clean m-HfO2(-111), surface O atom (bonded to 3 Hf, and to Hf of the adsorbate; 1.3 Å below the adsorbate-free surface's top heavy atom) beside the adsorbed product of the step Hf(NMe2)3* → Hf(NMe2)2* + NMe2* (earlier: Hf(NMe2)4 dissociates at its bond to NMe2), adsorbate coverage of 0.76 per nm²; r2SCAN+rVV10 (remark: the product may have lower forms); shortest O–Hf bond 2.07 Å; d_max(O–Hf) 2.19 Å; oxygen–hafnium bond distance to the adsorbate 2.54 Å